Simulation summary

According to hybrid DFT (HSE06), WCo (P-1, triclinic) has a density of states within about 0.4 eV of the Fermi energy of 0.623 states/eV per atom.
According to r2SCAN+SOC, NbMoSi(10-10) (P-62m, hexagonal) (11.9 Å thin film) has a density of states within about 0.2 eV of the Fermi energy of 0.547 states/eV per atom.
According to HSE12s, AuAlS2(001) (C2/c, monoclinic) (14.6 Å thin film) has an electron affinity of 3.9 eV.
According to DFT (r2SCAN), InGaB3Sb5 (Cm, monoclinic) has a formation energy from the elements of 0.3 eV atom⁻¹.
According to hybrid DFT (HSE06), SrSnS2(100) (Pmn2_1, orthorhombic) (10.4 Å thin film) has a theoretical E_g (direct) of 1.211 eV.
At the hybrid DFT (HSE06) level, a neutral Sr vacancy in a sheet of SrO4Cl2 (28-atom cell) (remark: doubtful: the run may have ended in a false, metastable or unconverged electronic or spin state) shows a theoretical max. energy gap near E_F of 2.694 eV, a theoretical energy of the lowest unoccupied state relative to the highest occupied state of 1.877 eV and a maximum local spin moment of 0.101 μ_B.
At the DFT-PBEsol level, a neutral Bi interstitial in Bi (P63/mmc) (32-atom cell, from the pure elements) shows a ΔE_f of 0.3 eV.
At the DD-r2SCANH level, an Al_Y⁰ center in yttrium orthoaluminate (R-3c, rhombohedral) (periodic cell with 40 atoms) shows a theoretical max. energy gap near E_F of 7.699 eV and a theoretical energy of the lowest unoccupied state relative to the highest occupied state of 7.699 eV.
According to r2SCAN+SOC, Heusler ScCu2Ga(110) (8.6 Å thin film) has a surface energy of 1.5 J/m².
According to hybrid DFT (HSE06), the (100) surface of YZrBi (I4/mmm) (6.4 Å film) has a vacuum work function of 3.4 eV.
According to hybrid DFT (HSE06), barium vanadium sulfide(110) (Cmc2_1, orthorhombic) (23.0 Å thin film) (remark: doubtful) has an electron affinity of 3.9 eV.
At the DFT-PBEsol level, Fr2HgF2Cl2 (I4/mmm, tetragonal) shows an elastic stiffness c13 of 7.11 GPa, an elastic stiffness c33 of 28.63 GPa, an elastic stiffness c44 of 2.35 GPa and a Poisson's ratio (Voigt–Reuss–Hill average) of 0.337.
According to DFT (r2SCAN), a v_Co⁰ center in CsCl-type zirconium cobalt (periodic cell with 32 atoms) (remark: not the ground state) has an average outward displacement of the defect's nearest neighbors of -0.052 angstrom and a maximum atomic displacement in the host lattice of 0.052 angstrom.
According to DFT (r2SCAN), an In_Sn center (site 1 of 2) in Ba4Sn3O10 (I4/mmm, tetragonal) (substitution level 1/6) has a cell spin magnetic moment of 1 μ_B and a maximum local spin moment of 0.120 μ_B.
At the HISS level, Sb substituting for S in BaLa2S4 (I-42d) (1 in 16) (remark: doubtful) shows a theoretical max. energy gap near E_F of 0.865 eV.
According to DFT (LDA), Pb substituting for Al in BeAl2SiN4 (I-42m) (1 in 16) has a cell spin magnetic moment of 0.999 μ_B and a maximum local spin moment of 0.157 μ_B.
At the DFT (r2SCAN) level, a Pt_Rh center (next to 1 Au and 6 La) in La6Rh2CoAu (R3, rhombohedral) (substitution level 1/8) shows a density of states within about 0.4 eV of the Fermi energy of 0.830 states/eV per atom.
According to DFT (r2SCAN), La3Pd2Sn4 (C2/m, monoclinic) has a density of states within about 0.2 eV of the Fermi energy of 0.503 states/eV per atom.
At the DFT-PBEsol level, a N_O center (site 6 of 8) in Ga3AlSiO8 (Cm, monoclinic) (substitution level 1/16) shows a cell spin magnetic moment of 1 μ_B and a maximum local spin moment of 0.529 μ_B.
According to vdW-DF2, Heusler TbPd2Sn has a magnetization M of 1.5 Bohr magnetons per atom.
According to r2SCAN+rVV10, Zr3CrSe6 (R-3) has a density of states within about 0.4 eV of the Fermi energy of 0.435 states/eV per atom, a spin polarisation of the electronic states near the Fermi level of 7.34 % and a maximum local spin moment of 3.728 μ_B.
According to r2SCAN+SOC, an Ir_Rh center in MgRh2 (Fd-3m, cubic) (substitution level 1/16) has a substitution energy E_sub of 0.0 eV.
At the DFT (LDA) level, a Ge_Al center (5-fold site) in CaZn2Al2 (Cmme, orthorhombic) (substitution level 1/12) shows a density of states within about 0.4 eV of the Fermi energy of 0.324 states/eV per atom.
According to MACE-MPA-0 (machine-learned potential), a v_La⁰ center (next to 3 As, 2 Bi and 1 Sb) in La4As2SbBi (P2/m, monoclinic) (32-atom supercell, elemental reference states) has a ΔE_f of 4.9 eV.